{"formula": "isolated slab with 5 metal-atom layers built from bulk P21/c Hf₀.₅Zr₀.₅O₂ in the (111) orientation", "case": "Hf and Zr in alternate planes, at +3% biaxial strain, bare", "xc": "r2SCAN+rVV10", "remark": "not checked against measurements; the k-mesh can miss a band edge", "electron affinity (from the bulk band edge, mean of both faces) [eV]": 2.95}
{"formula": "T-phase (P42/nmc) ZrO₂ (101) film with 5 layers of metal ions and vacuum on both sides", "case": "indexed on a 3.6 × 3.6 × 5.2 Å cell, with 4 × (O replaced by 2 F) on each face per 45 Å² cell", "xc": "r2SCAN+rVV10", "remark": "not checked against measurements; it may have no barrier to the lower form; only metastable; the k-mesh can miss a band edge", "electron affinity (from the bulk band edge, mean of both faces) [eV]": 3.61}